Compound, Space group, Method, Bulk modulus B [GPa]
Mg2KCsSb2, P4mm, PET-MAD-S 1.6 (machine-learned potential), 19
Ca2GeS4, Fddd, PET-OMat-S (machine-learned potential), 44